Calculated properties

| Compound | Symmetry | Case | Theory | Remark | Result |
|---|---|---|---|---|---|
| Rh | Fm-3m | decohesion at a (111) layer of beryllium atoms substituting for rhodium, 1 Be per 4 primitive in-plane unit cells (planar density 4.0 × 10¹⁴ cm⁻²), electrically neutral cell, fracture plane between layers initially 2.19 Å apart | r²SCAN | - | rigid separation energy (rigidly separated, far apart) 4.628 J/m² |
| glassy Si$_{2}$N$_{2}$O | - | one N2 molecule, energetically preferred site in one glass model, centered 3.21 Å from the nearest atom of the unperturbed network, closest approach N–O at 3.08 Å | r²SCAN+rVV10 | not checked against measurements; a learned potential made the glass; for the intact gas, which may also react with the glass | solution energy (from the free gas, negative if bound) -0.34 eV; zero-point correction to the solution energy 0.03 eV |
| TS3 for Si–N cleavage in Si(NH$_{2}$)$_{2}$F-NHSiH$_{3}$ (Si3N4 cluster model) by NH$_{3}$ in water | - | 3 further explicit waters, etchant at 1 mol/L, associative path; at this point: Si-N forms | B3LYP-D4/C-PCM | - | Si-N distance (bond to the leaving group) 1.758 Å; magnitude of the imaginary frequency 109 cm-1; Si-N distance (forming bond) 2.715 Å; angle between the forming bond and the bond to the leaving group 79 degrees |
| a-InGaZnO$_{4}$ cooled at a rate of 270 × 10¹² K/s | - | O atom (bonded to 1 In and 2 Ga; 2.73 Å from the defect) at an O vacancy holding one H (charge +1; as H on metal; the missing O was bonded to 1 In, 1 Ga and 1 Zn; nearest metals Ga at 1.8 Å, Zn at 1.9 Å, In at 2.2 Å, Zn at 3.2 Å and Ga at 3.2 Å) | r²SCAN | such values missed their lab check; a learned potential made the glass | quadrupole coupling C_Q of ¹⁷O 5.15 MHz; field-gradient asymmetry η 0.20 |
| transfer of one H atom from adsorbed Cp to the Si-terminated TaSi$_{2}$(10-12) surface to leave adsorbed cyclo[CCHCHCHCH] | - | - | harmonic transition-state theory on optB88-vdW//rev-vdW-DF2 | the same calculation in rev-vdW-DF2 missed its lab check on barriers | log10 of the forward rate constant in s⁻¹ (200 °C) 4.4; log10 of the forward rate constant in s⁻¹ (300 °C) 6.0; log10 of the forward rate constant in s⁻¹ (400 °C) 7.2; log10 of the backward rate constant in s⁻¹ (300 °C, per site at unit coverages) 3.3 |
| Ga DB (As_2O back-bonded) near Al$_{2}$O$_{3}$/GaAs(001) with Ga termination | - | 0.5 Å into the GaAs from interface 2, the lower cation-terminated (001) face of GaAs against Al2O3, total charge 0, reaction: Ga• + HF → Ga-F + H | RPBE | one path at one site in one model; the released atom ends up bonded, not free; not checked against measurements | forward barrier 0.09 eV |
| RuO(hfac)* on Ru(0001) | - | hfac: hexafluoroacetylacetonate | optB88-vdW//rev-vdW-DF2 | the same calculation in rev-vdW-DF2 missed its lab check | formation energy (against Ru(s), H2O(g), CH4(g), HF(g) and H2(g)) 8.34 eV |
| Ce-doped polar orthorhombic HfO$_{2}$ (Pca2₁) with Ce on 6.25% of cation sites | - | (111) thin film, in-plane biaxial strain +2%, one Hf$_{30}$Ce$_{2}$O$_{64}$ quasirandom supercell, homogeneous ferroelectric switching along the polar/spacer layer-exchange path | r²SCAN+rVV10 | - | mean travel of the anions relative to the cations 0.521 Å; effective charge of an anion over its travel -1.93 e |
| ZrAl | Cmcm | Cl substituting for Zr in an off-center position | RPBE + defect scattering theory | not checked against measurements | residual resistivity in the dilute limit (averaged over directions) 41.7 μΩ cm per at.% |
| MoF$_{6}$* on Zn-precovered Mo(110), 14.3 Zn nm⁻² | - | in-plane cell area 1.12 nm² | rev-vdW-DF2 | - | shortest bond from adsorbate F to surface Zn 2.04 Å; longest Mo-F bond length within the adsorbate 2.02 Å |
| aqueous cleavage of the Si-O bond of Si-OH at a corner of the cage Si4O6, whose other corners bear H (a cluster model of SiO2) by HF with H3O⁺ | - | 3 additional explicit water molecules, 1 M preassociated etchant, associative pathway | ωB97M-V/C-PCM//B3LYP-D4 | this method missed its lab check; the change with temperature is unreliable | log10 of the Eyring rate per bond in s⁻¹ (80 °C, 1 mol/L of preassociated etchant) 1.3 |
| gas-phase dissociative ionization e⁻ + YMe → Y⁺ + CH3 + 2 e⁻ | - | - | PBE0-D3(BJ)//ωB97X-D3(BJ) | not checked against measurements; a ground state's spin is unsure | thermochemical threshold energy at 0 K 9.01 eV |
| amorphous Al2O3 with 7.2 OH per nm² | - | full inhibitor layer of 1-hexyne (bound by BuCCH + H* → C6H11*), 1.11 nm² cell, 3.6 molecules per nm² | HSE06-D3(BJ)//r²SCAN+rVV10 | r2SCAN+rVV10 missed its lab check on layers' densities and losses; one patch of a glass that a learned potential made; sensitive to the site; the slab has a lower form; this layer may not form | mean reaction energy per molecule -2.03 eV; reaction energy of putting back the most weakly held molecule -1.86 eV |
| Ga-Zn-O in the amorphous phase (Ga:Zn at. ratio 1:1) | - | O atom (bonded to 2 Ga and 1 Zn at 1.86 to 1.93 Å), melt-quench model no. 1, without defects | LAK on r²SCAN geometries | such values missed their lab check; a learned potential made the glass | quadrupole coupling C_Q of ¹⁷O 3.74 MHz |
| FeSi-type RuSi | P213 | I on Si's site | DD-RSH-CAM | a further charge may be stable; this method missed its lab check | lowest stable charge 0.00 e |
| gas-phase reaction P(SiH3)3 → P(SiH3)2 + SiH3 | - | - | a collision-limit estimate on CCSD(T)//PBE0-D3(BJ) | not checked against measurements | log10 of an upper bound on the high-pressure rate constant in s⁻¹ (200 °C) -15.0; log10 of an upper bound on the high-pressure rate constant in s⁻¹ (300 °C) -9.1; log10 of an upper bound on the high-pressure rate constant in s⁻¹ (400 °C) -5.0 |